Calculated properties

* rutile magnesium fluoride in No. 136, point defect Zr(Mg): r2SCAN with HSE06 band edges (remark: less sure for a partly filled d or f shell; the host's gap may be too narrow) transition level above valence band (+1/0) 7.79 eV, transition level below conduction band (+1/0) 1.68 eV
* Si3Ge (P-4m2) with Al on 0.694% of the Si sites (2.5×10²⁰ cm⁻³), ordered alloy, periodic array of neutral dopants, site beside 2 Si and 2 Ge, at the undoped r2SCAN lattice, site symmetry mm2, no spin-orbit coupling: TASK on r2SCAN geometries (remark: the same calculation in HSE06 missed its lab check; another form is close in energy, and other methods may prefer it) optical effective mass along c (undoped host with as many holes in rigid bands) 0.284 m_e, optical effective mass perpendicular to c (undoped host with as many holes in rigid bands) 0.287 m_e
* oxygen vacancy (V_O) close to the interface between amorphous Al₂O₃ and amorphous InGa₃Zn₂O₈, 0.8 Å into the amorphous InGa3Zn2O8 from interface 2, total charge 0, reaction: the O vacancy + H2 → 2 H on its cations: r²SCAN (remark: one path at one site in one model; not checked against measurements) reverse barrier 1.38 eV
* interstitial C at the Σ3 (111)[1-10] symmetric tilt grain boundary in CsCl-type RhAl, one solute atom per 0.61 nm²: PBEsol (remark: not checked against measurements; the fracture surfaces are metastable) Rice-Wang change in the work of separation per solute atom (negative if embrittling) (solute at its most stable site on either fracture surface) -1.14 eV
* BaRhIn2 in Cmcm, r2SCAN structure, axes a < c < b: r2SCAN + spin-orbit coupling + Boltzmann transport with a constant mean free path (remark: not checked against measurements) transverse orbital magnetoresistance Δρ/ρ (averaged over three axes, with field times mean free path at 100 T nm) 2.5 %, transverse orbital magnetoresistance Δρ/ρ (averaged over three axes, with field times mean free path at 1000 T nm) 62 %, longitudinal orbital magnetoresistance Δρ/ρ (averaged over three axes, with field times mean free path at 100 T nm) 0.85 %, longitudinal orbital magnetoresistance Δρ/ρ (averaged over three axes, with field times mean free path at 1000 T nm) 13 %
* the reaction BO* → B* + O* on Mo(111): r2SCAN+rVV10//rev-vdW-DF2 (remark: the same calculation in rev-vdW-DF2 missed its lab check) activation barrier from the adsorbed reactant 0.93 eV
* the intermediate in the aqueous cleavage of the Ge-N bond of Ge(OH)3-NHGe(OH)3 (a cluster model of the oxidised surface of a nitride of Ge) by HCl, 3 further explicit waters, etchant at 1 mol/L, its parts already together, associative path; at this point: adduct: ωB97M-V/SMD//B3LYP-D4 Ge-N Wiberg bond order (bond to the leaving group) 0.48, intrinsic atomic orbital charge on the central Ge 1.59 e, intrinsic atomic orbital charge on the leaving N -0.89 e, Ge-Cl Wiberg bond order (new bond) 0.61
* reaction Ir(acac)3* → Ir(CH3C(O)CC(CH3)O)(acac)2* + H* on Ir(111) precovered with 15.5 Si per nm², 1.61 nm² cell, acac: acetylacetonate: harmonic transition-state theory on optB88-vdW//rev-vdW-DF2 (remark: the same calculation in rev-vdW-DF2 missed its lab check on clean surfaces' barriers) log10 of the forward rate constant in s⁻¹ (200 °C) 5.9, log10 of the forward rate constant in s⁻¹ (300 °C) 6.7, log10 of the forward rate constant in s⁻¹ (400 °C) 7.2, log10 of the reaction probability per collision from the gas (300 °C) -5.2
* CCH₂CHC* dissociation to CCHCHC* + H* at the (211) surface of rhodium: r2SCAN+rVV10//rev-vdW-DF2 (remark: not checked against measurements; the slab's lower magnetic state isn't used) reaction energy (each species adsorbed separately) -0.41 eV
* H-terminated Si(001)-(2×1) under +1.5% in-plane strain, reaction Si3H8(g) + H* → SiH3* + Si2H6(g) (exchange with a surface group; the molecule's Si atom gives one of its own H atoms to the leaving group, and takes the surface's) at a surface Si atom, cell cross-section 2.44 nm² parallel to the surface: ωB97M-V//r2SCAN+rVV10 with a CCSD(T) cluster correction (remark: not checked against measurements) adsorption energy before reaction (negative if bound) -0.60 eV, reaction energy (from the separated reactants to the separated products) -0.28 eV, reaction energy (from the separated reactants to the adsorbed products, before desorption) -0.63 eV, desorption energy of the gaseous product 0.35 eV
* Os–Bi pair (neutral atoms, isolated), lowest electronic state found, unrestricted calculation: scalar-relativistic r2SCAN net number of unpaired spins (0.5 Å apart) 1, net number of unpaired spins (0.6 Å apart) 1, net number of unpaired spins (0.7 Å apart) 1, net number of unpaired spins (0.8 Å apart) 1, net number of unpaired spins (0.9 Å apart) 1, net number of unpaired spins (1 Å apart) 1
* vacuum-separated ZrO₂ (101) slab containing 8 cation planes and constructed from the non-centrosymmetric orthorhombic structure (space group Pca2_1), polar axis c, in-plane lattice relaxed, with areas as cut, with 1 × (OH⁻ added on the positive face and H⁺ added on the negative face) per 37 Å² cell: r2SCAN+rVV10 (remark: not checked against measurements) spacing between cation layers 7 and 8 (counted from the polarization's positive face) 1.656 Å
* La/Nb co-substituted Pca2₁ Hf₀.₅Zr₀.₅O₂ (La on 12.5% of cation sites, Nb on 12.5% of cation sites), stress-free, one Hf₁₂Zr₁₂La₄Nb₄O₆₄ SQS, homogeneous ferroelectric reversal along the tetragonal-mediated path: HSE06 on r2SCAN+rVV10 geometries theoretical band gap (at the transition state) 4.71 eV
* indium phosphide (InP) in No. 216, ordered substitutional alloy with S occupying 1/8 of the P sites, neutral In₈P₇S supercell, space group F4̄3m, (111)[112̄] shear, all other stress components relaxed: PBEsol true shear stress (at 1.4% shear strain) 0.26 GPa, true shear stress (at 3.5% shear strain) 0.61 GPa, true shear stress (at 7% shear strain) 1.08 GPa, true shear stress (at 10.5% shear strain) 1.44 GPa, true shear stress (at 14% shear strain) 1.69 GPa, true shear stress (at 17.5% shear strain) 1.87 GPa
* zinc blende Al₀.₆₇Sc₀.₃₃N co-doped with 2.08% Mg and 2.08% Hf on the cation sites, σ = 0, single SQS configuration, Al₃₀Sc₁₆HfMgN₄₈: r2SCAN+rVV10 volume per cation site 23.54 Å³
* SiO₂(101) surface (α-cristobalite) bearing 4.9 OH/nm² as single silanols, reaction O-MoCl4* + BH3 → O-MoHCl3* + BH2Cl (ligand swap with a co-reactant; following O-H* + MoCl5 → O-MoCl4* + HCl; the grafted Mo is bonded to one O of the surface), cell cross-section 1.63 nm² parallel to the surface: transition-state theory on rev-vdW-DF2//r2SCAN+rVV10 (remark: not checked against measurements; the products lie above the transition state) log10 of the rate constant of crossing the barrier in s⁻¹ (from the adsorbed state, 400 °C) 8.7
* CH₂CHCCH₂O + O → CHCHCCH₂O + OH reaction with all species adsorbed on Ru(101̄1): RPBE//rev-vdW-DF2 activation barrier from the separately adsorbed reactants 1.30 eV
* gaseous NbF2Cl⁺, doublet, cation of: chlorodifluoroniobium: ωB97X-D3(BJ) Nb-F distance (center to ligand) 1.800 Å, Nb-Cl distance 2.185 Å, Cl-Nb-F angle 116 degrees, F-Nb-F angle 122 degrees
* NH₂/NH-terminated amorphous Si₃N₄ (4.3 NH₂/nm², 4.3 NH/nm²), reaction C2H3O2* + H* → CH4 + CO2* at a full inhibitor layer of acetic acid (bound by AcOH + NH2* → C2H3O2* + NH3; 4.3 per nm²), cell footprint 1.16 nm²: r2SCAN+rVV10 (remark: this method missed its lab check on layers' densities and losses; its edge-sharing tetrahedra may be unusually reactive; one patch of a glass that a learned potential made; the slab has a lower form) activation barrier 3.80 eV, reaction energy (to the adsorbed products) 0.31 eV, reaction energy (to the separated products) 0.43 eV, desorption energy of the gaseous product 0.12 eV
* SiH₂F–GeH₃ + H2O (aqueous Si–Ge cleavage, SiGe cluster model), microsolvated by 3 additional waters, in pure water, associative channel: LC-ωPBE-D3(BJ)/SMD//B3LYP-D4 (remark: this method missed its lab check; ωB97M-V's barriers for Ge and SiGe are far above those from measured etch rates) Gibbs energy barrier at 25 °C (largest rise from the reactants or any minimum reached first) 88.2 kJ/mol, log10 of the Eyring rate per bond in s⁻¹ (25 °C, in pure water) -2.7
* titanium carbide (TiC) in No. 225, decohesion between adjacent (311) planes, split across an interplanar gap of 0.65 Å, exposing carbon on one face and titanium on the opposite face: r2SCAN+rVV10 on r2SCAN geometries (remark: not checked against measurements; r2SCAN probably overstates the clean faces' magnetism) rigid work of separation (both faces together, unrelaxed) 9.42 J/m², peak traction (in rigid separation, estimated at r2SCAN's peak opening) 53.3 GPa
* Fe(CO)₂⁻ formation by gas-phase elimination of atomic Cl from FeCl(CO)₂⁻: ωB97M-V//ωB97X-D3(BJ) (remark: not checked against measurements; unsure, as CCSD(T) disagrees; spin-contaminated; a ground state's spin is unsure) dissociation energy at 0 K 5.22 eV
* freestanding rutile-type TiO₂ (P42/mnm) nanosheet with (100) faces and a thickness of 6 cation layers, uncapped, biaxial strain: +2%: r2SCAN+rVV10 (remark: not checked against measurements) effective coordination number in cation layer 1 (counted from the surface, mean of both faces) 4.3, effective coordination number in cation layer 2 (counted from the surface, mean of both faces) 5.6, effective coordination number in cation layer 3 (counted from the surface, mean of both faces) 5.7
* scandium trialuminide (Al₃Sc) in No. 221, N atoms dispersed at random in the lattice interstices, 5.8 defects per 100 lattice sites: PBEsol density of states at the Fermi level 0.35 states/(eV atom)